- InGaZnO4 (amorphous, low density, 5.53 g/cm³), O atom (bonded to 1 In, 2 Ga and 1 Zn; 3.73 Å from the defect) at an O vacancy (charge 0; the missing O was bonded to 1 In and 2 Ga; nearest metals Ga at 1.6 Å, In at 1.7 Å, Ga at 2.5 Å, Zn at 3.0 Å and Ga at 3.5 Å): HSE06 on r2SCAN geometries (remark: such values missed their lab check; a learned potential made the glass) ¹⁷O quadrupole coupling C_Q (eQV_zz/h) 2.12 MHz